Calculations on the reaction SiH2I2(g) → SiH2I* + I* (dissociative adsorption; SiH2I goes to the Si rest atom and I to the Si adatom) at an adatom and the nearest rest atom (bare Si and bare Si) on bare Si(111)-(2×2) surface with adatoms (1.54 nm² surface cell) with transition-state theory on HSE06-D3(BJ)//r²SCAN+rVV10 (remark: r2SCAN+rVV10 missed its lab check on barriers) yield a log10 of the rate of crossing the barrier in s⁻¹ (from the gas at 1 Torr, per free site, 400 °C) of 4.2, a log10 of the rate of crossing the barrier in s⁻¹ (from the gas at 1 Torr, per free site, 600 °C) of 3.4, a log10 of the rate of crossing the barrier in s⁻¹ (from the gas at 1 Torr, per free site, 800 °C) of 2.9, a log10 of the rate of crossing the barrier in s⁻¹ (from the gas at 1 Torr, per free site, 1000 °C) of 2.6, a log10 of the rate constant of crossing the barrier in s⁻¹ (from the adsorbed state, 400 °C) of 9.8 and a log10 of the rate constant of crossing the barrier in s⁻¹ (from the adsorbed state, 600 °C) of 10.4. Calculations on a C atom (in a molecule with no bond to the surface; bonded to O and W; one of 6 alike) of intact adsorbed W(CO)6 on a-InGaZnO4 with OH coverage of 6.9 nm⁻² (coverage 0.86 × 10¹⁴ cm⁻²) with r²SCAN+rVV10 (remark: one small patch, and a learned potential made the glass; the surface is metastable, as it has a lower form) yield a bond length C-O of 1.14 Å, a bond length C-W of 2.07 Å and a height above the adsorbate-free surface's top heavy atom of 2.0 Å. Calculations on the reaction SiH2I2* → SiHI2* + H* on Si-terminated TaSi2(10-12) precovered with 7.9 CH3O per nm² (1.53 nm² cell) with r²SCAN+rVV10//rev-vdW-DF2 (remark: not checked against measurements; the surface itself rearranges; the layer rearranges into a lower form than its reference; an adsorbed state may be short-lived; it may split as it lands; the layer has a lower arrangement that the search missed; the search may have missed a lower arrangement of the layer; may include a further rebuilding of the surface) yield a reaction energy (each species adsorbed separately) of -0.23 eV. Calculations on N(CH3)2 adsorbed on Al-terminated Al3Ti(110) precovered with 11.4 C per nm² (1.4 nm² cell) with rev-vdW-DF2 (remark: this method missed its lab check on clean surfaces; the surface itself rearranges; an adsorbed state may be short-lived; may include a further rebuilding of the surface) yield a formation energy (against CH4(g), NH3(g) and H2(g)) of -0.38 eV and a change in adsorption energy from the clean surface (positive if weaker) of -1.14 eV. With rev-vdW-DF2 on r²SCAN+rVV10 geometries, we obtain for one Sr atom on a free-standing octahedral (1T) ZrS2 monolayer missing one S atom from its upper face (remark: not checked against measurements; assumes that the spin changes freely) a barrier to pass through the sheet from where it lands (from above) of 3.21 eV, a barrier to pass through the sheet from where it lands (from below) of 3.44 eV and a barrier to pass through the sheet from its deepest site of 3.49 eV. Calculations on F_O-La_Hf in hafnon (HfSiO4) (defect charge of 0) with r2SCAN meta-GGA (remark: such values missed their lab check) yield an initial-state O 1s binding-energy shift from the perfect crystal (one atom 3.4 Å from the defect's centre, the higher in value of 2 sorts there) of -0.31 eV, an initial-state O 1s binding-energy shift from the perfect crystal (mean over 2 atoms 3.5 Å from the defect's centre, the lower in value of 2 sorts there) of 0.34 eV and an initial-state O 1s binding-energy shift from the perfect crystal (one atom 3.5 Å from the defect's centre, the higher in value of 2 sorts there) of 0.39 eV. Calculations on the band of the free N-H stretch of hydrogen-bonded NH2 bonded to Si (the lower in wavenumber of 2 such; one mode per cell) at the reacting site before the step N-H* + N-Hf(NH2)3* → (N)2Hf(NH2)2* + NH3 (earlier: HfCl4 binds at N-H and loses Cl as HCl, then NH3 replaces the grafted group's Cl with NH2, releasing HCl (three times)) on β-Si3N4(0001) with 6.0 NH2 and 6.0 NH per nm² (1.5 nm² cell) with DFT (PBEsol) (remark: not checked against measurements) yield an infrared intensity (per cell, field normal to the surface) of 0.0 km/mol. With r²SCAN+rVV10, we obtain for the reaction AsH3(g) → AsH2* + H* (dissociative adsorption; AsH2 goes to the Al atom and H to the N atom) at two bonded surface atoms (bare Al and bare N) on pristine (10-10) facet of AlN (1.23 nm² supercell) (remark: its k-points omit Γ, so the gap may be too wide) a highest occupied level of the slab (before the step, relative to vacuum) of -5.84 eV and a lowest unoccupied level of the slab (before the step, relative to vacuum) of -2.42 eV. Calculations on Sb substituting for one Si atom at a depth of 2.1 Å in Sc-terminated ScSi(010) (c < a < b setting) with r²SCAN+rVV10 on rescaled rev-vdW-DF2 geometries (remark: the same calculation in rev-vdW-DF2 missed its lab check on pure metals) yield a substitution energy (Sb taken from gaseous SbH3 minus 3/2 H2, Si returned to solid Si) of -0.70 eV. With r²SCAN+rVV10, we obtain for monoclinic (P21/c) ZrO2 with Ti on 12.5% of the cation sites (clamped to the polar phase's (001) plane at 0% biaxial strain, in its own lowest orientation, one quasi-random Zr28Ti4O64 cell) (remark: not checked against measurements) an energy relative to the polar Pca21 film of -31.9 meV per formula unit. Calculations on the reaction of gaseous PtH(CH3)(cod) with SiH4 to give PtH2(cod) and SiH3CH3 (cod: 1,5-cyclooctadiene) with ωB97M-V//ωB97X-D3(BJ) yield a Eckart tunneling factor at the highest transition state (100 °C) of 1.1, a Eckart tunneling factor at the highest transition state (200 °C) of 1, a Eckart tunneling factor at the highest transition state (300 °C) of 1 and a Eckart tunneling factor at the highest transition state (400 °C) of 1. Calculations on Fe on Si's site in 3C-SiC in F-43m (net spin 3 μB at charge +1 and 4 μB at charge 0) with DD-r²SCAN (remark: such barriers missed their lab check, and real ones can be far lower) yield a Marcus capture barrier (electron capture at charge +1) of 2.27 eV and a Marcus capture barrier (hole capture at charge 0) of 0.14 eV. With r²SCAN+rVV10, we obtain for anatase-phase TiO2 in which 1 La and 1 Sb replace Ti atoms in a cell of 16 formula units (most stable arrangement identified, P1 cell fully relaxed at 0 GPa, ideal anatase axis convention with a ≤ b) (remark: not checked against measurements; functionals give different space groups; the cell is polar, so this may be a frozen ferroelectric's response; includes local shifts around the defects) an ionic polarization from formal charges of 7.3 μC/cm². Calculations on gaseous Sn(Me-amd)2 (name: bis(N,N'-dimethylacetamidinato)tin) with binary-encounter-Bethe (BEB) theory on G0W0 levels//ωB97X-D3(BJ) (remark: not checked against measurements) yield a total electron-impact ionization cross section at 8 eV of 0.365 Å², a total electron-impact ionization cross section at 10 eV of 1.86 Å², a total electron-impact ionization cross section at 12 eV of 3.82 Å², a total electron-impact ionization cross section at 15 eV of 7.59 Å², a total electron-impact ionization cross section at 20 eV of 15.7 Å² and a total electron-impact ionization cross section at 30 eV of 27.1 Å². Calculations on an ordered monolayer of the thiol C6H5F9S (R-SH → RS* + H*, R = 1H,1H,2H,2H-perfluorohexyl, H* on a surface anion) on bare rutile TiO2(110) (2.09 molecules per nm², 2 per cell) with optB88-vdW on rev-vdW-DF2 geometries (remark: this kind of calculation missed its lab check; sensitive to the slab's thickness; such changes were mostly too negative) yield a change in work function on coating (the step in the vacuum level, with no band bending) of 0.11 eV. With PBEsol at r²SCAN's lattice, we obtain for Si_Y-V_O in bixbyite Y2O3 (charge +1, C1 symmetry, local vibrational mode: the highest of 3) (remark: its lab check passed, but had no case like this) a harmonic wavenumber of 653 cm-1. With r²SCAN+rVV10, we obtain for HfCp(NMe2)3 adsorbed on amorphous HfO2 with 6.7 F per nm² (coverage 0.84 per nm², intact) (remark: one small patch, and a learned potential made the glass; the surface is metastable, as it has a lower form) a net Bader charge on the adsorbate of 0.19 e and a vacuum level shift on adsorption of -1.32 eV. Calculations on amorphous Ti36Al24O40 (melt-quenched) with DFT (PBEsol) (remark: its elements have begun to separate, so it may depend on the cell's size; not fully relaxed; a learned potential made the glass) yield a shortest distance from Al to the nearest Al of 2.46 Å, a shortest distance from Al to the nearest Ti of 2.50 Å, a shortest distance from Al to the nearest O of 1.72 Å, a shortest distance from Ti to the nearest Ti of 2.54 Å, a shortest distance from Ti to the nearest O of 1.78 Å and a shortest distance from O to the nearest O of 2.33 Å. Calculations on an O atom (bonded to 3 Ga; 2.85 Å from the defect) at an O vacancy holding two H (charge 0; as two H on metals; the missing O was bonded to 1 In, 1 Ga and 1 Zn; nearest metals Ga at 1.7 Å, Zn at 2.1 Å, In at 2.3 Å, Ga at 3.3 Å and Ga at 3.7 Å) in a-InGaZnO (In:Ga:Zn = 1:4:1) with LAK on r²SCAN geometries (remark: such values missed their lab check; a learned potential made the glass) yield a quadrupole coupling C_Q of ¹⁷O of 4.28 MHz. Calculations on the bond-breaking step that turns adsorbed SiClI into adsorbed SiCl plus iodine adatom on Co/Si-terminated CoSi2(110) with harmonic transition-state theory on optB88-vdW//rev-vdW-DF2 (remark: the same calculation in rev-vdW-DF2 missed its lab check on barriers) yield a log10 of the forward rate constant in s⁻¹ (200 °C) of 10.2, a log10 of the forward rate constant in s⁻¹ (300 °C) of 10.6, a log10 of the forward rate constant in s⁻¹ (400 °C) of 10.9 and a log10 of the backward rate constant in s⁻¹ (300 °C, per site at unit coverages) of 6.3. Calculations on In on Zr's site in monoclinic ZrO2 in P21/c (charge +1, spin 1, about C1 symmetry, nucleus: Zr with 7 O at 2.08 to 2.21 Å, 3.75 Å from the atom with the most spin) with r²SCAN on HSE06 geometries (remark: a lower, rearranged state exists) yield a quadrupole coupling eQVzz/h of ⁹¹Zr of -34.1 MHz and a net spin on the atom (in its Voronoi cell) of -0.019 electrons. Calculations on AlH(CH3)* → Al(CH3)* + H* over the clean Al-terminated D023-ZrAl3(110) surface with RPBE//rev-vdW-DF2 yield an activation barrier from the adsorbed reactant of 0.24 eV. With rev-vdW-DF2, we obtain for an ordered monolayer of the carboxylic acid C5H10O2 (R-COOH → RCOO* + ½ H2, R = butyl) on clean TiC(100) (remark: not checked against measurements; a small difference, which magnifies errors) a reaction energy per added molecule (on going from 3.57 to 4.29 per nm², negative if favourable) of -1.1 eV and a reaction energy per added molecule (on going from 4.29 to 5.36 per nm², negative if favourable) of -1.0 eV. With r2SCAN meta-GGA, we obtain for interstitial Be (Be_i) diffusion in niobium nitride (NbN) in #187 a Bader charge of Be (in the lowest state) of 1.17 e, a magnetic moment of Be (in the lowest state) of 0 μB, a relaxation volume (in the lowest state) of 6.6 Å³ and a shortest Be-N distance (in the lowest state) of 1.67 Å. Calculations on the reaction RuCp2* → Ru(cyclo[CCHCHCHCH])(Cp)* + H* on Ru(10-15) precovered with 1.8 (Cp) per nm² (1.69 nm² cell) with harmonic transition-state theory on optB88-vdW//rev-vdW-DF2 (remark: the same calculation in rev-vdW-DF2 missed its lab check on clean surfaces' barriers; may be too fast, as any rise to the separated fragments isn't counted) yield a log10 of the reaction probability per collision from the gas (300 °C, if the layer doesn't block it) of 0.0. With r²SCAN+rVV10 with HSE06 band edges, we obtain for Ag_i in monoclinic As2Te3 (at the chemical-potential limit giving the lowest formation energy, Δμ(Ag) = -0.12 eV (elemental reference)) (remark: a lower state may be missing; not checked against measurements) a formation energy with Fermi level at valence band top (charge +1) of 0.21 eV and a formation energy with Fermi level in mid gap of 0.59 eV. Calculations on an extra Ti atom in organosilicate glass (SiCOH) with one methyl group to each Si (charge 0, mean over cells' lowest sites) with HSE06 on r²SCAN geometries (remark: not checked against measurements; the glass is a bond-switching model) yield a solution energy (against a free Ti atom) of -2.32 eV. With r²SCAN with half a core hole, we obtain for an O atom (of a hydroxyl; neighbours Zn at 2.08 Å (which has 5 O), In at 2.23 Å (6 O), In at 2.28 Å (7 O); H at 0.973 Å; 0.97 Å from the defect) at interstitial H (charge +1; as a hydroxyl; nearest metals Zn at 2.5 Å, In at 2.7 Å, Zn at 2.7 Å, In at 2.8 Å and Ga at 3.1 Å) in a-InGaZnO (In:Ga:Zn = 2:3:1) (remark: such values missed their lab check; a learned potential made the glass; includes a lasting rearrangement of the glass) a shift of the onset of the O K-edge absorption (relative to the same atom without the defect) of 1.83 eV and a shift of the centroid of the O K-edge absorption (relative to the same atom without the defect) of 1.27 eV. Calculations on an additional rhodium atom in the amorphous Al2SiO5 matrix (net charge 0, mean of the cells) with HSE06 on r²SCAN geometries (remark: not checked against measurements; a learned potential made the glass) yield a barrier to migrate 10 Å from its lowest site of 1.94 eV. Calculations on the first transition structure for hydrolytic Si–Ge bond scission aided by H3PO4 in Si(GeH3)2(OH)-GeH3 (a molecular model of SiGe) in aqueous medium (3 further explicit waters, etchant at 1 mol/L, direct path with no adduct; at this point: Si-O forms, Si-Ge breaks and H transfer) with B3LYP-D4/C-PCM yield a Si-Ge distance (bond to the leaving group) of 3.385 Å, a magnitude of the imaginary frequency of 32 cm-1, a Si-O distance (forming bond) of 1.705 Å and an angle between the forming bond and the bond to the leaving group of 172 degrees. With HSE06 on r²SCAN geometries, we obtain for interstitial H at the Ga core of the Lomer edge dislocation in gallium phosphide (GaP) in #216 (Burgers vector 1/2⟨110⟩, line along ⟨110⟩, glide plane (001), core structure: 5/7 ring, one defect per 15.4 Å of line) (remark: the same calculation in r2SCAN missed its lab check in Si; includes the potential of a charged line, which depends on the cell; the crystal between the cell's cores is strongly sheared) a binding energy to the dislocation (positive if they attract, Fermi level 0.5 eV above the valence band) of 1.70 eV and a binding energy to the dislocation (positive if they attract, Fermi level 1.59 eV above the valence band) of 1.13 eV. With TASK on r²SCAN geometries, we obtain for ZnSe (F-43m) with I on 6.25% of the Se sites (1.4×10²¹ cm⁻³) (periodic array of neutral dopants, at the undoped r2SCAN lattice, no spin-orbit coupling) (remark: not checked against measurements) a shift of the valence band edge on doping (aligned at the host's cores) of -0.080 eV, a spectral weight kept by the valence band edge of 96 %, a share of the valence band edge on I of 3.0 %, a shift of the conduction band edge on doping (aligned at the host's cores) of -0.100 eV, a spectral weight kept by the conduction band edge of 94 % and a share of the conduction band edge on I of 1.4 %.